Compound & Case & Functional & Remark & Result \\
\hline
amorphous InGaZnO$_4$ with a low mass density of 5.53 g cm⁻³ & O atom (bonded to 4 In; to 3 In without the defect; 3.69 Å from the defect) at an O vacancy (charge 0; the missing O was bonded to 3 In; nearest metals In at 1.8 Å, In at 2.3 Å, In at 2.3 Å, Ga at 3.6 Å and Zn at 3.6 Å) & HSE06 on r2SCAN geometries & such values missed their lab check; a learned potential made the glass & quadrupole coupling C_Q of ¹⁷O 4.04 MHz \\
CF$_4$ adsorbed on the bare (111) facet of Rh & undissociated, 1.01 molecules/nm² & r2SCAN+rVV10 & this method missed its lab check & adsorption energy (negative if bound) -0.27 eV \\
tetragonal PbTiO$_3$(001) thin film (space group P4mm) with platinum (001) top and bottom electrodes shorted together & 17 cation planes thick, ending in PbO, fcc Pt strained to fit the film, abrupt single-domain model, with Ca in place of all the outermost cations at its top interface, polarized away from the top interface & PBEsol on r2SCAN+rVV10 geometries & not checked against measurements & out-of-plane electric field in the film (negative if it opposes the polarization) -1.3 MV/cm \\
the reaction CH3CHCHN(CH2)CH2* → CH2CHCHN(CH2)CH2* + H* on Si-terminated NiSi2(111) & - & RPBE//rev-vdW-DF2 & - & activation barrier from the adsorbed reactant 1.16 eV \\
gas-phase dissociative ionization e⁻ + AlH(iBu) → AlH + iBu⁺ (rearranged) + 2 e⁻ & - & B2GP-PLYP-D3(BJ)//ωB97X-D3(BJ) & not checked against measurements & thermochemical threshold energy at 0 K 8.26 eV \\
single Pt atom on freestanding 1T-SnS$_2$ monolayer with two S vacancies at nearest sites on opposite faces & adatom at its binding site & r2SCAN+rVV10 & this method missed its lab check & distance from the sheet's mid-plane 0.63 Å \\
α-cristobalite SiO$_2$(101) slab bearing 4.9 single silanols (≡Si-OH) per square nanometer of surface & band of the Si-O stretch of OH bonded to Si (mixed with the bend of OH bonded to Si; motion of the slab's own bonds; the lower in wavenumber of 2 such; 7 modes per cell), A$_{cell}$ = 1.6 nm² & r2SCAN+rVV10 & such values missed their lab check in r2SCAN+rVV10 & harmonic wavenumber of the band's lowest mode 889 cm-1; harmonic wavenumber of the band's highest mode 912 cm-1 \\
binding of H$_2$NSO$_3$⁻ to [Ti(OH)$_4$(H$_2$O)$_2$] in water with uptake of one H⁺ to form [Ti(H$_2$NSO$_3$)(OH)$_3$(H$_2$O)$_2$] and H$_2$O & ligand, in any protonation state: sulfamate & PBE0-D3(BJ)/SMD//B3LYP-D4 with no outer waters and a literature proton hydration energy & not checked against measurements, and ωB97M-V/SMD's mean absolute error on binding constants is 8.1 log units & log10 of the equilibrium constant at 25 °C 5.3 \\
Ag_5 cluster on the clean TiN(100) surface & most stable flat-lying geometry & r2SCAN+rVV10 & - & shortest Ag-Ag distance within the cluster 2.67 Å; shortest distance to a surface N atom 2.51 Å; net Bader charge on the cluster -0.57 e; net Hirshfeld spin moment on the cluster 0.0 μB; adhesion energy against the free cluster frozen in this shape (positive if bound) 4.02 eV \\
amorphous In-Ga-Zn-O (In:Ga:Zn = 5:1:3) & O atom (bonded to 1 In, 1 Ga and 2 Zn at 1.90 to 2.35 Å), no defects, quench #1 & r²SCAN & such values missed their lab check; a learned potential made the glass & quadrupole coupling C_Q of ¹⁷O -1.98 MHz; field-gradient asymmetry η 0.68 \\
gaseous PH(NMe2)⁻ & singlet, anion of: (dimethylamido)hydridophosphorus & ωB97X-D3(BJ) & - & P-H distance (center to ligand) 1.452 Å; P-N distance 1.779 Å; H-P-N angle 97 degrees \\
gas-phase electron-impact dissociative ionization CF$_3$CO + e⁻ → CF$_3$C⁺ (rearranged) + O + 2e⁻ & parent molecule: trifluoroacetyl radical & r2SCAN-D4//ωB97X-D3(BJ) & not checked against measurements & thermochemical threshold energy at 0 K 16.51 eV \\
reaction iPr-amd* → CH3CH(CH2)NC(CH3)NCH(CH3)CH3* + H* on Al/Ni-terminated NiAl(110) & iPr-amd: N,N'-diisopropylacetamidinate & harmonic transition-state theory on r2SCAN+rVV10//rev-vdW-DF2 & the same calculation in rev-vdW-DF2 missed its lab check on barriers & log10 of the forward rate constant in s⁻¹ (200 °C) 1.6; log10 of the forward rate constant in s⁻¹ (300 °C) 3.5; log10 of the forward rate constant in s⁻¹ (400 °C) 4.8; log10 of the backward rate constant in s⁻¹ (300 °C, per site at unit coverages) 4.9 \\
gaseous (tert-butyl)tris(dimethylamido)tin (Sn(tBu)(NMe2)3) & C atom (bonded to 3 H and C; one of 3 alike), single molecule in vacuum & RPBE ΔSCF on r2SCAN+rVV10 geometries & - & core-level C 1s binding energy (from the vacuum level, calibrated to one measured line) 290.27 eV; core-level C 1s binding-energy shift (relative to C bonded to 4 H in gaseous CH4) -0.57 eV \\
Pca2_1 Hf$_{0.5}$Zr$_{0.5}$O$_2$ (101) slab in vacuum (8 cation layers) & polar axis: c, cation order: alternating Hf/Zr planes, cell: 1×2 (74 Å²), positive face: 1 F⁻ added per cell, negative face: 1 O replaced with F per cell & PBEsol on r2SCAN+rVV10 geometries & not checked against measurements; includes the effect of the field from its faces' net charge & excess energy per surface area (mean of both faces, relative to the crystal and free HF and H2O at 0 K) 1.345 J/m²; energy relative to the bulk monoclinic (P21/c) phase and free HF and H2O at 0 K 441.3 meV per cation; energy change from the bare film (per pair of charges put on the faces, taking up HF and giving off H2O, negative if favorable) -4.476 eV \\
aqueous cleavage of the Si-O bond of Si(OH)2-O in the ring Si(OH)2O(Si(OH)2O)2 (a cluster model of strained SiO2) by acid hydrolysis with H3O⁺ & 3 additional explicit water molecules, 1 M etchant, associative mechanism & ωB97M-V/C-PCM//B3LYP-D4 & this method missed its lab check; the change with temperature is unreliable; probably too high, as the hydronium must stay beside the bond & log10 of the Eyring rate per bond in s⁻¹ (80 °C, 1 mol/L of etchant) -1.4; log10 of the Eyring rate per bond in s⁻¹ (160 °C, 1 mol/L of etchant) -0.9 \\